Computed values

compound, symmetry, case, functional, result
InGa3N2As2, "Cm, monoclinic", "(010) surface plane, 9.0 Å thick film", PBEsol, ionization energy 4.50 eV
Ag7PdAl, "Imm2, orthorhombic", -, MACE-MPA-0 (machine-learned potential), polycrystalline shear wave velocity 1.688 km/s; Debye temperature from elastic constants 218.6 K